{"formula": "clean (0001) surface of ruthenium", "case": "tricarbonyl(2,3-dimethylbutadiene)ruthenium adsorbed on a full inhibitor layer of aniline (bound by aniline → C6H6N* + ½ H2; 1.9 per nm²), less one molecule per cell,, lateral cell area: 1.57 nm²", "xc": "rev-vdW-DF2//r²SCAN+rVV10", "remark": "not checked against measurements", "E_ads of the molecule (negative = bound) [eV]": -3.71}
{"formula": "CO₂ adsorbed on the Si-terminated NbSi₂(10-12) surface", "xc": "detailed balance with unit sticking on optB88-vdW//rev-vdW-DF2", "remark": "the same calculation in rev-vdW-DF2 missed its lab check on binding energies; the surface itself rearranges; some starts fell apart, so it may be short-lived", "desorption rate constant at 200 °C, log10(k/s⁻¹)": 9.1, "desorption rate constant at 300 °C, log10(k/s⁻¹)": 10.3, "desorption rate constant at 400 °C, log10(k/s⁻¹)": 11.1}
{"formula": "gaseous Hf(OMe)4(NCMe)", "case": "name: (acetonitrile)tetramethoxohafnium", "xc": "binary-encounter-Bethe (BEB) theory on Hartree-Fock orbitals with an ωB97M-V threshold", "remark": "not checked against measurements; Hartree-Fock's electronic state may differ from DFT's", "70 eV total electron ionisation (EI) cross-section [Å²]": 27.5, "100 eV total electron ionisation (EI) cross-section [Å²]": 27.5, "200 eV total electron ionisation (EI) cross-section [Å²]": 22.7, "500 eV total electron ionisation (EI) cross-section [Å²]": 13.7, "1000 eV total electron ionisation (EI) cross-section [Å²]": 8.42}
{"formula": "interstitial H in amorphous In-Ga-Zn-O with an In:Ga:Zn atomic ratio of 2:3:1", "case": "q = -1, d(H–Zn) = 1.74, 1.96 Å, d(H–In) = 2.44 Å, nearest H···O = 2.65 Å", "xc": "r2SCAN meta-GGA", "remark": "a learned potential made the glass; this method's wavenumbers just missed their lab check", "wavenumber of the stiffest harmonic H mode [1/cm]": 1202, "net Bader charge of H [e]": -0.50}
{"formula": "Hf,C-codoped wurtzite Al₀.₇₅Sc₀.₂₅N with 4.17% of the cation sites occupied by Hf and 4.17% of the anion sites by C", "case": "single-domain, fully relaxed Al₃₄Sc₁₂Hf₂C₂N₄₆ supercell, one special quasi-random structure", "xc": "HSE06 hybrid DFT", "remark": "the same calculation in r2SCAN+rVV10 missed its lab check", "piezoelectric strain coefficient d33 [pm/V]": 19.5, "piezoelectric strain coefficient d31 [pm/V]": -6.9, "piezoelectric strain coefficient d15 [pm/V]": -2.1, "effective piezoelectric coefficient d33,f of a clamped film along c [pm/V]": 11.43}
{"formula": "bilayer MoSSe with the Se–Se interface (S–Mo–Se/Se–Mo–S) and AbA BcB stacking", "case": "stacking read from the bottom up, capitals denote anions, electrostatically doped in a symmetric double-gate geometry, carrier temperature 300 K, ions clamped", "xc": "rev-vdW-DF2 with spin-orbit coupling", "remark": "not checked against measurements", "fraction of carriers in layer 1 from the bottom at an electron density of 0.3×10¹³ cm⁻²": 0.56, "fraction of carriers in layer 2 from the bottom at an electron density of 0.3×10¹³ cm⁻²": 0.44, "fraction of carriers in layer 1 from the bottom at an electron density of 1×10¹³ cm⁻²": 0.56, "fraction of carriers in layer 2 from the bottom at an electron density of 1×10¹³ cm⁻²": 0.44, "fraction of carriers in layer 1 from the bottom at an electron density of 3×10¹³ cm⁻²": 0.55, "fraction of carriers in layer 2 from the bottom at an electron density of 3×10¹³ cm⁻²": 0.45}
{"formula": "near-interface trivalent silicon (two Si back bonds, one O back bond), HfO₂/SiO₂ bilayer on Si(001)", "case": "0.5 Å into the Si from interface 4, the lower (001) face of Si against SiO2, total charge +1, reaction: Si-H + H on an anion → bare Si + H2", "xc": "r2SCAN meta-GGA", "remark": "one path at one site in one model; the reactants have a lower arrangement; the same calculation in HSE06 missed its lab check", "initial state (IS) energy with the noninteracting neutral dangling bond, H₂ gas molecule and Si valence-band-edge hole as the reference [eV]": -0.32}
{"formula": "monocation [Ce(H₃SiO₄)(OH)(H₂O)₆]⁺ in water solution", "case": "square antiprismatic, doublet, ligand bound by 1 O, protonated at O ×3; ligand, in any protonation state: silicate", "xc": "ωB97M-V/SMD//B3LYP-D4 with no outer waters", "IAO partial charge of Ce [e]": 1.41, "q_IAO(H₃SiO₄ ligand) [e]": -0.68, "average IAO charge per water ligand [e]": 0.13, "IAO charge on the hydroxide ligand [e]": -0.49, "IAO partial charge of the most positively charged hydrogen atom [e]": 0.426, "Ce spin population": 1.01}
{"formula": "α-cristobalite SiO₂(101) surface with 4.9 single silanol groups per nm²", "case": "O atom (in a molecule with no bond to the surface; bonded to C and Si; one of 2 alike) of intact adsorbed (3-aminopropyl)triethoxysilane, adsorbed at an areal density of 0.61/nm²", "xc": "PBEsol ΔSCF on r²SCAN+rVV10 geometries", "remark": "not checked against measurements", "core-level O 1s binding-energy shift (relative to O bonded to C and Si in gaseous APTES) [eV]": 0.05}
{"formula": "amorphous indium-zinc oxide (1:3 In:Zn)", "case": "Zn atom (bonded to 4 O; 3.48 Å from the defect) at an O vacancy holding one H (charge -1; as H on metal; the missing O was bonded to 1 In and 3 Zn; nearest metals In at 1.4 Å, Zn at 1.8 Å, Zn at 2.1 Å, Zn at 2.7 Å and Zn at 3.3 Å)", "xc": "LAK on r²SCAN geometries", "remark": "such values missed their lab check; a learned potential made the glass; it may ionize in a larger cell; metals trap two of the electrons, and in HSE06 such forms are almost never as stable as charge +1; the sign means little, as η is near 1", "⁶⁷Zn NMR quadrupolar coupling parameter C_Q [MHz]": -28.0}
{"formula": "splitting of surface-bound C₂H₅ into surface-bound CH₃CH and one hydrogen adatom on the (001) face of beta-Mo₂N terminated by molybdenum and nitrogen", "xc": "rev-vdW-DF2", "remark": "not checked against measurements", "ΔEr (each adsorbed species calculated separately) [eV]": -0.14}
{"formula": "Si", "sg": "Fd-3m, cubic", "case": "under negative hydrostatic pressure", "xc": "RPBE", "mean stress σm in hydrostatic tension at 12% mean normal strain [GPa]": 13.1, "mean stress σm in hydrostatic tension at 14% mean normal strain [GPa]": 13.3, "mean stress σm in hydrostatic tension at 16% mean normal strain [GPa]": 13.2, "mean stress σm in hydrostatic tension at 18% mean normal strain [GPa]": 12.9}
{"formula": "isolated slab with 6 metal-atom layers built from bulk P21/c ZrO₂ in the (100) orientation", "case": "surface loading of 1 H₂O for every 28 Å² of each face", "xc": "PBEsol on r²SCAN+rVV10 geometries", "remark": "the same calculation in r2SCAN+rVV10 missed its lab check", "surface energy (mean of both faces, relative to the crystal and free H2O at 0 K) [J/m2]": 0.64, "adsorption energy per H₂O relative to the bare film (negative if favorable) [eV]": -1.660}
{"formula": "β-Ga₂O₃", "case": "hydrogen–iron complex (Hᵢ–Fe(Ga)), charge +1, spin 5/2, on the Ga site with 6 O at a mean 2.00 Å, about Cs symmetry, nucleus: H with 1 O at 1.05 Å, part of the defect, 2.49 Å from the atom with the most spin", "xc": "HSE06 hybrid DFT", "eigenvalue of A(¹H) closest to zero [MHz]": -4.22, "¹H hyperfine parameter A2 (principal values ordered by magnitude) [MHz]": -5.25, "largest-magnitude principal value of the ¹H hyperfine tensor [MHz]": 8.90}
{"formula": "InGaZnO₄ (amorphous, quench rate = 270 K/ps)", "case": "O atom (bonded to 1 In and 2 Ga; 3.90 Å from the defect) at interstitial H (charge +1; as a hydroxyl; nearest metals Ga at 2.5 Å, Zn at 2.5 Å, Ga at 2.7 Å, Ga at 3.4 Å and In at 3.4 Å)", "xc": "HSE06 on r²SCAN geometries", "remark": "such values missed their lab check; a learned potential made the glass; the sign means little, as η is near 1", "C_Q (e²qQ/h) of ¹⁷O [MHz]": 4.76}
{"formula": "AlCp adsorbed on Al/Rh-terminated RhAl(110)", "xc": "optB88-vdW//rev-vdW-DF2", "remark": "the same calculation in rev-vdW-DF2 missed its lab check", "formation energy (against AlCp(g)) [eV]": -3.04, "formation energy referenced to solid Al and gas-phase CH₄ and H₂ [eV]": 3.54}